Simulation summary

single Zn jump along O-Si-O (central Si in the +4 oxidation state) at the SiO₂-on-Si(001) interface (model A, site no. 15, Si-O-Si bond angles 140° and 139°) by PET-MAD (a learned potential) -> formation energy with respect to the atom in crystalline silicon 1.51 eV, energy barrier for the hop 1.58 eV
Σ7(123) grain boundary in Rh with H in hole 1 and H for its roomy atom and P for its tight atom by PET-MAD (a learned potential) -> grain boundary segregation energy per defect -0.668 eV, GB energy 0.0906 J m⁻², grain boundary excess volume 0.727 Å